Computed values

a free-standing Hf0.5Zr0.5O2 slab (parent phase: polar orthorhombic Pca21, orientation: (111), cation layers: 6) (polar axis c, Hf and Zr in alternate planes, with 1 × (OH⁻ added on the positive face and H⁺ added on the negative face), doped with 2 Y for Hf and 1 O vacancy per 45 Å² cell, dopants in the outermost cation layer at the polarization's negative face) was studied in one-shot HSE06 on r2SCAN+rVV10 orbitals and geometries (remark: not checked against measurements; includes a lasting rearrangement of the host), where its solution energy (taking up bixbyite Y2O3 and giving off monoclinic HfO2) equals -0.457 eV per Y.